r2SCAN predicts that aragonite-type neodymium orthoborate has an elastic tensor component C44 of 72.2 GPa, an elastic tensor component C55 of 73.2 GPa and an elastic tensor component C66 of 41.4 GPa.